## free-standing 2H-MoSe₂ monolayer with an Cr interstitial inside the layer
r2SCAN+rVV10+SOC results
remark: the same atoms are lower as another defect; such values missed their lab check
acceptor ionization energy (0/1−): 1.38 eV
Ec − ε(0/1−): 0.08 eV
vacuum-aligned ε(0/-1): -4.10 eV

## monoclinic HfO2 (space group P21/c), vanadium (V, which isn't a vacancy) on Hf's site, net spin 1 μB at charge 0 and 2 μB at charge -1
HSE results
acceptor ionization energy (0/1−): 2.47 eV
Ec − ε(0/1−): 3.25 eV

## a vacancy of Se beside a vacancy of Se in the same plane in free-standing monolayer 1T-SnSe2
dielectric-dependent range-separated hybrid r2SCAN results
remark: depends on the cell's size; such values missed their lab check
ε(1+/0) − Ev: 1.39 eV
donor ionization energy (1+/0): 0.97 eV
vacuum-aligned ε(+1/0): -5.65 eV

## Al₇GaN₈ (space group Cm, No. 8), Cl interstitial, an ordered alloy
DD-RSH-CAM results
remark: a lower state may be missing; this method missed its lab check
ε(1+/1−) − Ev: 3.77 eV
Ec − ε(1+/1−): 2.22 eV

## α-Al2O3 (space group R-3c), As on O's site
r2SCAN with HSE06 band edges results
remark: the host's gap may be too narrow; this method missed its lab check
ε(1+/0) − Ev: 3.78 eV
donor ionization energy (1+/0): 4.33 eV
acceptor ionization energy (0/1−): 4.83 eV
Ec − ε(0/1−): 3.28 eV

## 2H-tungsten disulfide (space group P6₃/mmc, No. 194), Cu incorporated on the W sublattice
DD-RSH-CAM results
remark: less sure for a partly filled d or f shell; this method missed its lab check
acceptor ionization energy (0/1−): 0.54 eV
Ec − ε(0/1−): 1.08 eV

## YAG (Y3Al5O12) (space group Ia-3d), As on Y's site
r2SCAN with HSE06 band edges results
remark: a charge may not be stable; the host's gap may be too narrow
ε(2+/1+) − Ev: 1.50 eV
Ec − ε(2+/1+): 4.76 eV
ε(1+/0) − Ev: 1.66 eV
donor ionization energy (1+/0): 4.59 eV

## Bi substituting for Te in free-standing monolayer 2H-MoTe₂
r2SCAN+rVV10+SOC results
remark: such values missed their lab check
ε(1+/0) − Ev: -0.24 eV
donor ionization energy (1+/0): 1.28 eV
vacuum-aligned ε(+1/0): -5.19 eV
acceptor ionization energy (0/1−): 0.39 eV
Ec − ε(0/1−): 0.65 eV
vacuum-aligned ε(0/-1): -4.56 eV